First-principles data

Task: estimate the r2SCAN-D4//PBE0-D3(BJ) result for the gas-phase reaction HfCp(OiPr)3 → HfCp(OiPr)2 + OiPr (remark: not checked against measurements).
Answer: ΔH_diss(298 K) of the bond 453.1 kJ/mol

Q: What does GGA-PBEsol give for migration of the Al_Ti–Vac_Ti pair in hcp titanium (path: the lowest for long-range travel within one plane)?
A: The migration barrier Em is 0.86 eV.